compound, symmetry, case, functional, computed largest spacing between adjacent energy levels near the Fermi level [eV], computed E_LUMO − E_HOMO [eV], total spin magnetic moment of the cell [Bohr magnetons], largest single-site spin moment (m_max) [Bohr magnetons]
Al3Ga2BAs6, Cm, "Ga_i× center, 72-atom cell", HSE06 hybrid DFT, 0.816, 0.816, 1, 0.072